First-principles data

We ran r2SCAN on HSE06 geometries on the V_Hf-V_O complex in baddeleyite-type hafnium oxide (charge -3, spin 1/2, on the O site with 3 Hf at a mean 2.08 Å, about C1 symmetry, nucleus: O with 3 Hf at 2.05 to 2.11 Å, 2.11 Å from the atom with the most spin) (remark: in a test radical the isotropic part was over 25% off the all-electron value) and found that its a_iso(¹⁷O) is -11.6 MHz and its ¹⁷O axial hyperfine parameter b with A∥ = a + 2b is -3.95 MHz.

We ran HSE06 hybrid DFT on the C_Al defect in alpha-alumina (charge +3, spin 1, about C1 symmetry, nucleus: O with 4 Al at 1.88 to 2.05 Å, 2.41 Å from the atom with the most spin) and found that its a_iso(¹⁷O) is -15.0 MHz, its ¹⁷O axial hyperfine parameter b with A∥ = a + 2b is -17.1 MHz, its eQV_zz/h at the ¹⁷O nucleus is -1.67 MHz, its asymmetry parameter η is 0.67, its atomic spin population (Voronoi partitioning) is 0.199 electrons and its atomic s spin population ρs (PAW sphere) is 0.005 electrons.

When the C_O-Cu_i complex in quartz (silica) in P3_221 (charge 0, spin 1/2, about C1 symmetry, nucleus: O with 2 Si at 1.61 to 1.63 Å, 2.79 Å from the atom with the most spin) is calculated with PBEsol on HSE06 geometries, the a_iso(¹⁷O) is -2.59 MHz, the ¹⁷O axial hyperfine parameter b with A∥ = a + 2b is -3.58 MHz, the eQV_zz/h at the ¹⁷O nucleus is -4.90 MHz and the atomic spin population (Voronoi partitioning) is 0.022 electrons.

When C on O's site in monoclinic ZrO2 in P21/c (charge -1, spin 1/2, on the O site with 4 Zr at a mean 2.21 Å, about C1 symmetry, nucleus: O with 4 Zr at 2.14 to 2.32 Å, 2.69 Å from the atom with the most spin) is calculated with r2SCAN on HSE06 geometries (remark: this charge is never the stable one; in a test radical the isotropic part was over 25% off the all-electron value), the a_iso(¹⁷O) is -19.2 MHz and the ¹⁷O axial hyperfine parameter b with A∥ = a + 2b is -5.75 MHz.

When the Si_Hf defect in zircon-type hafnium silicate (charge -1, spin 1/2, about C1 symmetry, nucleus: O with 2 Si at 1.66 to 1.74 Å and 1 Hf at 2.29 Å, 1.74 Å from the atom with the most spin) is calculated with PBEsol on HSE06 geometries, the a_iso(¹⁷O) is -66.1 MHz, the ¹⁷O axial hyperfine parameter b with A∥ = a + 2b is -7.51 MHz, the eQV_zz/h at the ¹⁷O nucleus is -4.67 MHz and the atomic spin population (Voronoi partitioning) is 0.049 electrons.

When the F_i defect in IGZO in P2/m (Ga and Zn ordered in rows, charge +2, spin 3/2, about Cs symmetry, nucleus: O with 1 Ga at 1.90 Å and 2 Zn at 1.98 to 2.02 Å, 6.61 Å from the atom with the most spin, mean of 2 alike) is calculated with DD-PBE0 on HSE06 geometries, the a_iso(¹⁷O) is -19.5 MHz, the ¹⁷O axial hyperfine parameter b with A∥ = a + 2b is -19.1 MHz, the eQV_zz/h at the ¹⁷O nucleus is -5.13 MHz and the atomic spin population (Voronoi partitioning) is 0.348 electrons.

We ran HSE06 hybrid DFT on the N_O defect in wurtzite zinc oxide in P6_3mc (charge 0, spin 1/2, about Cs symmetry, nucleus: O with 4 Zn at 1.97 to 1.99 Å, 3.21 Å from the atom with the most spin, mean of 4 alike) (remark: its structure isn't quite that of the measured centre) and found that its a_iso(¹⁷O) is -2.53 MHz, its ¹⁷O axial hyperfine parameter b with A∥ = a + 2b is -2.58 MHz, its eQV_zz/h at the ¹⁷O nucleus is 0.16 MHz, its asymmetry parameter η is 0.44, its atomic spin population (Voronoi partitioning) is 0.013 electrons and its atomic p spin population ρp (PAW sphere) is 0.012 electrons.